formula, space group, functional, energy at which direct absorption first reaches 1 per micrometre [eV], theoretical optical absorption onset relative to E_g [eV], energy at which direct absorption first reaches 10 per micrometre [eV], absorption coefficient at 589 nm from direct transitions [per μm], theoretical maximum power conversion efficiency of a 0.5 μm thick solar cell from direct absorption [%]
Na3Ga3VO8, C2/m, r2SCAN+U shifted to the HSE06 gap, 3.15, 0.18, 4.56, 0.00, 1.0
BaNbVO6, "P3, #143", r2SCAN shifted to the HSE06 gap, 4.39, 0.17, 4.49, 0.00, 0.0
C12H10AgN5O3, "P-1, #2", r2SCAN+rVV10 shifted to the HSE06 gap, 3.91, 0.02, 4.25, 0.00, 0.1
C6H13NO2, "P1, #1", r2SCAN+rVV10 shifted to the HSE06 gap, 6.91, 0.09, 7.80, 0.00, 0.0
K2ZnF4, I4/mmm, r2SCAN shifted to the HSE06 gap, 8.16, 1.36, 8.67, 0.00, 0.0
Li3SrVN3, R-3, r2SCAN shifted to the HSE06 gap, 3.47, 0.00, 3.56, 0.00, 1.4
CsCrSnCl6, P312, r2SCAN+U+rVV10 shifted to the HSE06 gap, 2.81, 0.05, 4.13, 0.00, 1.8
C8H15ClN2O, P-1, r2SCAN+rVV10 shifted to the HSE06 gap, 5.55, 0.19, 5.84, 0.00, 0.0
C15H16N2O4S, "P-1, #2", r2SCAN+rVV10 shifted to the HSE06 gap, 4.25, 0.03, 4.51, 0.00, 0.0
KCrMo2O8, "P-3m1, #164", r2SCAN+U shifted to the HSE06 gap, 4.45, 0.26, 4.55, 0.00, 0.0
RbCd3Cl7, C2/m, r2SCAN+rVV10 shifted to the HSE06 gap, 4.24, 0.25, 5.05, 0.00, 0.0
Rb3VBr6, "P2_1/c, #14", r2SCAN+U+rVV10 shifted to the HSE06 gap, 2.96, 0.07, 3.62, 0.00, 3.4